## Sr-doped antipolar orthorhombic Pbca ZrO₂ with 3.12% Sr on the cation sites and 1.56% charge-compensating O vacancies on the O sites, epitaxially strained to the (111) plane of the polar phase at -2% biaxial strain, in its own lowest-energy orientation, single Zr₃₁SrO₆₃ SQS
DFT (PBEsol) results
remark: not checked against measurements
energy difference from the polar Pca2_1 film, E − E_film(Pca2_1): -18.7 meV per formula unit

## gaseous tris(dimethylamido)indium (In(NMe2)3), C atom (bonded to 3 H and N; one of 6 alike), isolated molecule
RPBE ΔSCF on r2SCAN+rVV10 geometries results
remark: its lab check passed, but lacked some of these elements
vacuum-referenced C 1s core-level binding energy calibrated against one experimental peak: 290.86 eV
C 1s binding energy shift relative to C bonded to 4 H in gas-phase CH₄: 0.02 eV

## otherwise H-terminated Si(001)-(2×1), reaction SiH2Cl2(g) → SiH2Cl* + Cl* (dissociative adsorption; SiH2Cl goes to the Si atom and Cl to the Ge atom) at neighbouring atoms of two dimers in one row (bare Si and bare Ge), surface supercell of 2.36 nm²
r2SCAN+rVV10 results
transition-state interatomic distance of the Si–Si bond made in the reaction: 2.81 Å
transition-state interatomic distance of the Cl–Ge bond made in the reaction: 2.60 Å
TS bond length of the Si–Cl bond that is cleaved: 2.16 Å
lower bound on the magnitude of the imaginary frequency at the transition state: 54 cm-1

## amorphous Ga2O3, O atom (bonded to 3 Ga; 2.96 Å from the defect) (the lower in coupling of 2 such) at an O vacancy (charge 0; the missing O was bonded to 3 Ga; nearest metals Ga at 1.2 Å, Ga at 1.9 Å, Ga at 2.5 Å, Ga at 3.3 Å and Ga at 3.4 Å)
LAK on r2SCAN geometries results
remark: such values missed their lab check; a learned potential made the glass; includes a lasting rearrangement of the glass
oxygen-17 quadrupolar coupling C_Q: 4.99 MHz

## wurtzite-type ZnO, (0001) film, equibiaxial in-plane strain +1%, uniformly polarized single domain
r2SCAN+rVV10 results
remark: not checked against measurements
C11: 209 GPa
C12: 129 GPa
C13: 114 GPa
C33: 202 GPa
C44: 39 GPa

## first intermediate in the aqueous cleavage of the Si-N bond of Si(OH)3-NHSi(OH)3 (a cluster model of silicon nitride) by F⁻, 3 further explicit waters, etchant at 1 mol/L, associative path; at this point: adduct
B3LYP-D4/C-PCM results
Si–N_LG distance (LG: leaving group): 1.745 Å
new-bond length d(Si–F): 1.812 Å
angle of the new bond relative to the bond to the leaving group: 88 deg

## clean ruthenium (0001) surface, tetrakis(tert-butoxo)hafnium adsorbed on a full inhibitor layer of aniline (bound by aniline → C6H6N* + ½ H2; 1.9 per nm²), less one molecule per cell,, 1.57 nm² surface unit cell, gas-phase pressure of 10 Pa
transition-state theory on optB88-vdW//r2SCAN+rVV10 results
remark: not checked against measurements; with estimated vibrations
log10(equilibrium coverage) of the molecularly adsorbed species at 250 °C, as a fraction of sites and with reactions neglected: -2.7

## interstitial O in non-crystalline Ga-Zn oxide of metal ratio Ga:Zn = 1:5, at a site where it relaxes in charge state 0 to a peroxide ion, with O–Zn bonds of 2.03 and 2.04 Å on one O and 1.90 and 2.16 Å on the other
DFT (r2SCAN) results
remark: a learned potential made the glass; not checked against measurements, and a related check on crystals missed; a single hole may be bound too weakly; one site in one model
Ec − ε(0/-1): 1.24 eV
Ec − ε(-1/-2): 1.06 eV
acceptor ionization energy (0/-1): 0.08 eV
ε(-1/-2) − Ev: 0.27 eV

## InGaZnO₄ (space group P2/m, #10), point defect Nᵢ, cation-ordered phase, lowest-total-energy configuration at each defect charge
DD-r2SCAN results
remark: not checked against measurements
relaxation volume in charge state 0: 11.8 Å^3

## a shorted capacitor of polar (Pca21) Hf0.5Zr0.5O2 (001) between Mo(110) electrodes, 8 cation planes thick, ordered alloy, bcc Mo strained to fit the film, abrupt single-domain model, polarization counted from cubic fluorite, with Nb in place of all the outermost cations and 1/2 O added for each outermost cation at its top interface, polarized away from the top interface
RPBE on r2SCAN+rVV10 geometries results
remark: not checked against measurements
out-of-plane electric field in the film (negative when opposite to the polarization): -3.3 MV/cm

## a-HfO₂ with an OH site density of 6.7 sites/nm², reaction O-H* + Ru(EtCp)2 → O-Ru(EtCp)* + EtCpH (Ru(EtCp)2 = bis(ethylcyclopentadienyl)ruthenium) at a full inhibitor layer of butanethiol (bound by BuSH + OH* → C4H9S* + H2O; 3.3 per nm²), less one molecule per cell,, 1.19 nm² surface unit cell, gas-phase pressure of 10 Pa
transition-state theory on HSE06-D3(BJ)//r2SCAN+rVV10 results
remark: not checked against measurements; a lower path may exist; one patch of a glass that a learned potential made; with estimated vibrations
activation energy of the reaction from the adsorbed state, from the local Arrhenius slope at 250 °C: 2.41 eV
log10 of the rate constant from the adsorbed state in s⁻¹ at 250 °C: -10.7
log10 of the reverse rate constant in s⁻¹ at 250 °C: 5.4
log₁₀ of the forward reaction rate per surface site (s⁻¹) at 250 °C, back reaction ignored: -14.9

## bare AlN (101̄0) substrate, surface N atom (bonded to 3 Al, and to Al of the adsorbate; 0.2 Å above the adsorbate-free surface's top heavy atom; one of 2 alike) beside reacted AlMe2Cl (split into CH3AlCl (on Al and N) and CH3 (on Al)), adsorbed at a surface density of 1.08 × 10¹⁴ per cm²
r2SCAN on r2SCAN+rVV10 geometries results
remark: other products may be lower
N Bader charge (ground state): -2.40 e
final-state partial charge on N from Bader analysis, including the charge of the core hole: -1.77 e
range of initial-state N 1s core-level shifts among like atoms (max − min): 0.15 eV

## disordered RuO₂ on Ru(0001) with an OH density of 3.8 nm⁻² (ruthenium native-oxide model), reaction OH* + Hacac → acac* + H2O (Hacac = acetylacetone (enol)), supercell area of 1.57 nm²
r2SCAN+rVV10 results
remark: not checked against measurements; one patch of a glass that a learned potential made
energy of the adsorbed products relative to the separated reactants: -0.71 eV
net reaction energy with reactants and products at infinite separation: -0.36 eV
reaction energy for desorption of the gaseous product: 0.34 eV

## bis(N,N'-diisopropylacetamidinato)cobalt adsorbed on α-cristobalite SiO2(101) with 4.9 single silanols per nm², molecular adsorption, coverage 0.61 nm⁻²
r2SCAN+rVV10 results
adsorption-induced deformation energy of the surface: 0.18 eV
E(adsorbate in adsorbed geometry) − E(relaxed free adsorbate): 0.09 eV
interaction energy of the strained adsorbate and surface in the distortion/interaction analysis: -1.48 eV
ΔEc,nl on adsorption (nonlocal dispersion term): -0.64 eV

## β-Si₃N₄, point defect Al_Si, charge 0, spin 1/2, about Cs symmetry, nucleus: Al with 4 N at 1.81 to 1.91 Å, part of the defect, 1.91 Å from the atom with the most spin
PBEsol on HSE06 geometries results
quadrupole coupling constant CQ(²⁷Al): 6.18 MHz
Voronoi spin population of the atom: -0.001 electrons

## pre-reaction complex for the gas-phase abstraction reaction MoO₂I₂ + H → MoO₂I + HI, spin-1/2 state
r2SCAN-D4//ωB97X-D3(BJ) results
remark: not checked against measurements
H_rel (298 K, separated reactants as zero): -57.2 kJ mol⁻¹